DFT results

| Compound | Space group | Case | Theory | Remark | Result |
|---|---|---|---|---|---|
| gas-phase dissociative electron attachment e⁻ + NiCl2(SMe2) → NiCl2⁻ + Me2S | - | - | r2SCAN-D4//ωB97X-D3(BJ) | not checked against measurements | thermochemical threshold energy at 0 K -1.45 eV |
| alpha-gallium nitride | - | hydrogen-nitrogen pair (H_i–N_i), C1 geometry, q = +1 | HSE06 at r2SCAN's lattice | - | distance H···N (to the nearest acceptor that the defect's H faces) 2.07 Å; bond length N-H (at the defect) 1.029 Å |
| free pair of neutral helium and lutetium atoms | - | pair energy minus the sum of the isolated-atom energies, lowest state found | scalar-relativistic Hartree-Fock | not checked against measurements | interaction energy (0.35 Å apart) 647.2 eV; interaction energy (0.4 Å apart) 457.1 eV; interaction energy (0.45 Å apart) 330.2 eV; interaction energy (0.5 Å apart) 242.8 eV; interaction energy (0.6 Å apart) 137.7 eV; interaction energy (0.7 Å apart) 83.47 eV |
| zincite (zinc oxide) | - | magnesium-vacancy pair (Mg_Zn–V_Zn), 0 charge state, S = 1, near-C1 symmetry | PBEsol on HSE06 geometries | - | net spin on all the Mg atoms 0.00 electrons; net spin on all the O atoms 1.73 electrons; net spin on all the Zn atoms 0.27 electrons |
| lead telluride (PbTe) | Fm-3m, No. 225 | brittle cleavage parallel to the (100) crystallographic plane, cleaved between atomic layers 3.27 Å apart, each surface terminated by both Pb and Te | r2SCAN meta-GGA | - | traction (at a rigid opening of 0.15 Å) 2.50 GPa; traction (at a rigid opening of 0.3 Å) 3.61 GPa; traction (at a rigid opening of 0.45 Å) 3.93 GPa; traction (at a rigid opening of 0.6 Å) 3.84 GPa; traction (at a rigid opening of 0.8 Å) 3.40 GPa; traction (at a rigid opening of 1.05 Å) 2.71 GPa |
| the aqueous cleavage of the Si-Si bond of SiH3-SiH3 (a cluster model of silicon) by NH3 | - | 3 further explicit waters, etchant at 1 mol/L, direct path with no adduct | ωB97M-V/SMD//B3LYP-D4 | this method missed its lab check | Gibbs energy barrier at 25 °C (largest rise from the reactants or any minimum reached first) 143.9 kJ/mol; log10 of the Eyring rate per bond in s⁻¹ (25 °C, 1 mol/L of etchant) -12.4; log10 of the second-order Eyring rate constant per bond in L mol⁻¹ s⁻¹ (25 °C, dilute limit) -12.4 |
| a-SiO2 (4.1 OH/nm²) | - | band of the O-H stretch of OH bonded to Si (2 modes per cell) at the reacting site before the step O-H* + HfCl4 → O-HfCl3* + HCl, 1.5 nm² per periodic cell | r2SCAN+rVV10 | not checked against measurements; one small patch, and a learned potential made the glass | infrared intensity (per cell, field normal to the surface) 110 km/mol |
| e + AsH2(SH) → SH + AsH2+ + 2e (dissociative ionization, gas phase) | - | - | B2GP-PLYP-D3(BJ)//ωB97X-D3(BJ) | not checked against measurements | thermochemical threshold energy at 0 K 11.85 eV |